Calculated properties

DFT (PBEsol) gives Ir1 La6 O12 in R-3, rhombohedral a net moment of 0.16 μB/atom.
vdW-DF-C09 predicts that Ba2 Ga1 O6 V1 in Fm-3m, cubic has an energy of formation of -2.96 eV/atom.
rev-vdW-DF2 predicts that La2 S2 Se1 in R-3m, rhombohedral (remark: doubtful) has a mean electron mass of 1.50 m_e.
PBE0 predicts that Li7 O6 Ta1 in R3, rhombohedral has a computed smallest direct gap of 7.085 eV.